orthorhombic As2O5
functional: r2SCAN
As 4s orbital occupancy per atom: 0.6
normalized first moment of the occupied As 4s projected density of states about the VBM: -10.10 eV
As 4p orbital occupancy per atom: 1.2
normalized first moment of the occupied As 4p projected density of states about the VBM: -5.98 eV
O 2p orbital occupancy per atom: 4.9
normalized first moment of the occupied O 2p projected density of states about the VBM: -2.88 eV

Ca3Ni8Cu (R3m)
functional: r2SCAN
Ni 3d orbital occupancy per atom: 9.0
occupied Ni 3d band center relative to the Fermi level: -1.71 eV
Cu 3d orbital occupancy per atom: 9.8
occupied Cu 3d band center relative to the Fermi level: -2.39 eV

C2H6CsF2Ga (C2/c)
functional: r2SCAN+rVV10
C 2p orbital occupancy per atom: 3.7
normalized first moment of the occupied C 2p projected density of states about the VBM: -2.88 eV
H 1s orbital occupancy per atom: 0.8
normalized first moment of the occupied H 1s projected density of states about the VBM: -5.34 eV
F 2p orbital occupancy per atom: 5.7
normalized first moment of the occupied F 2p projected density of states about the VBM: -2.63 eV

CoPd5Te (P4/mmm)
functional: r2SCAN
Co 3d orbital occupancy per atom: 7.4
occupied Co 3d band center relative to the Fermi level: -3.08 eV
Pd 4d orbital occupancy per atom: 9.3
occupied Pd 4d band center relative to the Fermi level: -2.99 eV
Te 5s orbital occupancy per atom: 1.7
occupied Te 5s band center relative to the Fermi level: -12.84 eV

In3GaO6 (Ia-3)
functional: r2SCAN
In 5s orbital occupancy per atom: 0.5
normalized first moment of the occupied In 5s projected density of states about the VBM: -4.59 eV
In 5p orbital occupancy per atom: 0.7
normalized first moment of the occupied In 5p projected density of states about the VBM: -2.83 eV
Ga 4s orbital occupancy per atom: 0.6
normalized first moment of the occupied Ga 4s projected density of states about the VBM: -5.37 eV

K4CdBi2 (C2221)
functional: r2SCAN+rVV10
Bi 6p orbital occupancy per atom: 4.6
normalized first moment of the occupied Bi 6p projected density of states about the VBM: -0.80 eV

CsKCd2Cl6 (Cmcm)
functional: r2SCAN+rVV10
Cs 5p orbital occupancy per atom: 6.0
normalized first moment of the occupied Cs 5p projected density of states about the VBM: -5.89 eV
K 3p orbital occupancy per atom: 6.0
normalized first moment of the occupied K 3p projected density of states about the VBM: -11.42 eV
Cd 4d orbital occupancy per atom: 10
normalized first moment of the occupied Cd 4d projected density of states about the VBM: -6.72 eV

Hf4Ti2In3N3 (C2/c)
functional: r2SCAN
In 5p orbital occupancy per atom: 2.2
occupied In 5p band center relative to the Fermi level: -3.25 eV
N 2p orbital occupancy per atom: 4.0
occupied N 2p band center relative to the Fermi level: -5.85 eV

Cs3WCl2F6 (C2/m)
functional: r2SCAN+U
Cs 5p orbital occupancy per atom: 6.0
normalized first moment of the occupied Cs 5p projected density of states about the VBM: -6.89 eV
W 5d orbital occupancy per atom: 2.9
normalized first moment of the occupied W 5d projected density of states about the VBM: -5.72 eV
Cl 3p orbital occupancy per atom: 5.8
normalized first moment of the occupied Cl 3p projected density of states about the VBM: -0.91 eV

Ta2RhIrSn2 (Pm)
functional: r2SCAN
Ta 5d orbital occupancy per atom: 3.8
normalized first moment of the occupied Ta 5d projected density of states about the VBM: -2.02 eV
Rh 4d orbital occupancy per atom: 8.3
normalized first moment of the occupied Rh 4d projected density of states about the VBM: -2.91 eV
Ir 5d orbital occupancy per atom: 8.0
normalized first moment of the occupied Ir 5d projected density of states about the VBM: -3.10 eV

LaYAgZn (P4mm)
functional: r2SCAN
La 5d orbital occupancy per atom: 2.5
occupied La 5d band center relative to the Fermi level: -1.55 eV
La 4f orbital occupancy per atom: 0.1
occupied La 4f band center relative to the Fermi level: -1.10 eV
Y 4d orbital occupancy per atom: 2.3
occupied Y 4d band center relative to the Fermi level: -1.84 eV

Pd2InSn (Pmmn)
functional: r2SCAN
Sn 5s orbital occupancy per atom: 1.5
occupied Sn 5s band center relative to the Fermi level: -7.36 eV
Sn 5p orbital occupancy per atom: 2.4
occupied Sn 5p band center relative to the Fermi level: -3.22 eV

Tl2MnPuCl8 (P-1)
functional: r2SCAN+U
Pu 5f orbital occupancy per atom: 4.8
normalized first moment of the occupied Pu 5f projected density of states about the VBM: -2.47 eV
Cl 3p orbital occupancy per atom: 5.4
normalized first moment of the occupied Cl 3p projected density of states about the VBM: -2.33 eV

Sc4AuSnN2 (P-6m2)
functional: r2SCAN
Sc 3d orbital occupancy per atom: 1.7
occupied Sc 3d band center relative to the Fermi level: -2.72 eV
Au 5d orbital occupancy per atom: 9.6
occupied Au 5d band center relative to the Fermi level: -4.91 eV
Sn 5s orbital occupancy per atom: 1.5
occupied Sn 5s band center relative to the Fermi level: -7.47 eV

YNb2O5N (P1)
functional: r2SCAN
N 2p orbital occupancy per atom: 4.0
normalized first moment of the occupied N 2p projected density of states about the VBM: -1.79 eV

C8H20ClCrNO3 (C2)
functional: r2SCAN+rVV10
N 2p orbital occupancy per atom: 3.0
normalized first moment of the occupied N 2p projected density of states about the VBM: -5.74 eV
H 1s orbital occupancy per atom: 0.7
normalized first moment of the occupied H 1s projected density of states about the VBM: -4.06 eV
Cr 3d orbital occupancy per atom: 4.0
normalized first moment of the occupied Cr 3d projected density of states about the VBM: -3.07 eV

Rb3Ac2ScS6 (C2/m)
functional: r2SCAN+rVV10
S 3p orbital occupancy per atom: 4.9
normalized first moment of the occupied S 3p projected density of states about the VBM: -1.06 eV

SrIrSn5 (P4/mmm)
functional: r2SCAN
Ir 5d orbital occupancy per atom: 8.2
occupied Ir 5d band center relative to the Fermi level: -3.07 eV
Sn 5s orbital occupancy per atom: 1.6
occupied Sn 5s band center relative to the Fermi level: -7.24 eV
Sn 5p orbital occupancy per atom: 2.6
occupied Sn 5p band center relative to the Fermi level: -3.29 eV

Ti6AuGa (Pm-3)
functional: r2SCAN
Ga 4p orbital occupancy per atom: 2.8
occupied Ga 4p band center relative to the Fermi level: -2.45 eV

Sc4PdCuGa2 (R-3m)
functional: r2SCAN
Sc 3d orbital occupancy per atom: 1.8
occupied Sc 3d band center relative to the Fermi level: -1.99 eV
Pd 4d orbital occupancy per atom: 9.3
occupied Pd 4d band center relative to the Fermi level: -3.53 eV
Cu 3d orbital occupancy per atom: 9.7
occupied Cu 3d band center relative to the Fermi level: -3.12 eV

Zr6BAs2 (P-62m)
functional: r2SCAN
Zr 4d orbital occupancy per atom: 3.1
occupied Zr 4d band center relative to the Fermi level: -1.87 eV
B 2p orbital occupancy per atom: 2.6
occupied B 2p band center relative to the Fermi level: -2.31 eV
As 4s orbital occupancy per atom: 1.5
occupied As 4s band center relative to the Fermi level: -11.78 eV

EuReN3 (C2/c)
functional: r2SCAN
N 2p orbital occupancy per atom: 3.9
normalized first moment of the occupied N 2p projected density of states about the VBM: -4.46 eV

Mg2PdZn3 (R-3m)
functional: r2SCAN
Pd 4d orbital occupancy per atom: 9.6
occupied Pd 4d band center relative to the Fermi level: -3.45 eV
Zn 3d orbital occupancy per atom: 10
occupied Zn 3d band center relative to the Fermi level: -7.66 eV

PdPt4Sb (P-1)
functional: r2SCAN
Sb 5p orbital occupancy per atom: 3.1
occupied Sb 5p band center relative to the Fermi level: -5.48 eV

La2Au3Zn2 (Cmcm)
functional: r2SCAN
La 5d orbital occupancy per atom: 2.4
occupied La 5d band center relative to the Fermi level: -2.65 eV
La 4f orbital occupancy per atom: 0.2
occupied La 4f band center relative to the Fermi level: -2.22 eV
Au 5d orbital occupancy per atom: 9.6
occupied Au 5d band center relative to the Fermi level: -5.08 eV

FeGa(BO3)2 (R-3)
functional: r2SCAN+U
Fe 3d orbital occupancy per atom: 5.6
normalized first moment of the occupied Fe 3d projected density of states about the VBM: -5.91 eV
Ga 4s orbital occupancy per atom: 0.5
normalized first moment of the occupied Ga 4s projected density of states about the VBM: -6.75 eV
Ga 4p orbital occupancy per atom: 0.8
normalized first moment of the occupied Ga 4p projected density of states about the VBM: -4.71 eV

HfZr2NiRh2In3 (Amm2)
functional: r2SCAN
Hf 5d orbital occupancy per atom: 2.9
occupied Hf 5d band center relative to the Fermi level: -2.40 eV
Zr 4d orbital occupancy per atom: 2.9
occupied Zr 4d band center relative to the Fermi level: -2.23 eV
Ni 3d orbital occupancy per atom: 8.9
occupied Ni 3d band center relative to the Fermi level: -1.75 eV

ZrIr4Zn2Sn (P4/mmm)
functional: r2SCAN
Sn 5s orbital occupancy per atom: 1.3
occupied Sn 5s band center relative to the Fermi level: -9.26 eV
Sn 5p orbital occupancy per atom: 2.9
occupied Sn 5p band center relative to the Fermi level: -5.06 eV

Pr(HCO2)3 (R3m)
functional: r2SCAN
Pr 5d orbital occupancy per atom: 1.1
normalized first moment of the occupied Pr 5d projected density of states about the VBM: -3.61 eV
H 1s orbital occupancy per atom: 0.8
normalized first moment of the occupied H 1s projected density of states about the VBM: -5.38 eV
C 2p orbital occupancy per atom: 1.9
normalized first moment of the occupied C 2p projected density of states about the VBM: -5.70 eV

Sr2PrSbO6 (P21/c)
functional: r2SCAN
O 2p orbital occupancy per atom: 5.1
normalized first moment of the occupied O 2p projected density of states about the VBM: -1.47 eV

Sr3Ir7Zn2 (R-3m)
functional: r2SCAN
Ir 5d orbital occupancy per atom: 8.2
occupied Ir 5d band center relative to the Fermi level: -2.49 eV
Zn 3d orbital occupancy per atom: 10
occupied Zn 3d band center relative to the Fermi level: -7.18 eV

Rb2LaScSe4 (P2/m)
functional: r2SCAN+rVV10
Rb 4p orbital occupancy per atom: 6.0
normalized first moment of the occupied Rb 4p projected density of states about the VBM: -10.58 eV
La 5d orbital occupancy per atom: 1.8
La 4f orbital occupancy per atom: 0.2
normalized first moment of the occupied La 4f projected density of states about the VBM: -0.87 eV
Sc 3d orbital occupancy per atom: 1.5